Crystal & System & Method & Remark & log10 of the equilibrium fractional coverage by the intact molecule at 250 °C, ignoring reactions \\
\hline
amorphous SiO$_2$ with a methylated surface, used as a model of SiOCH, having 2.8 Si-CH$_3$ and 1.4 OH per square nanometer & BCl3 adsorbed, lateral cell area 1.45 nm², under 10 Pa of gas & transition-state theory on HSE06-D3(BJ)//r2SCAN+rVV10 & not checked against measurements; one patch of a glass that a learned potential made; the slab may have a lower form & -8.7 \\
bare W(110) & hexamethyldisilazane adsorbed, 1.13 nm² cell, gas at 10 Pa & transition-state theory on optB88-vdW//r2SCAN+rVV10 & not checked against measurements & -8.1 \\
amorphous Si$_3$N$_4$ with 4.3×10¹⁴ cm⁻² NH$_2$ and 4.3×10¹⁴ cm⁻² NH & isopropoxodimethylaluminium adsorbed, lateral cell area 1.16 nm², under 10 Pa of gas & transition-state theory on HSE06-D3(BJ)//r2SCAN+rVV10 & not checked against measurements; one patch of a glass that a learned potential made; the slab has a lower form & 0.0 \\
bare Ru(0001) slab & chlorotrimethylsilane adsorbed, lateral cell area 1.01 nm², under 10 Pa of gas & transition-state theory on optB88-vdW//r2SCAN+rVV10 & not checked against measurements & -5.1 \\